Computed values

r²SCAN+rVV10 predicts that Hf2CoCu3Al2 (space group P3m1) (under uniaxial strain of -1.6% in the [11-20] direction) has an average volume per atom of 15 Å^3/atom.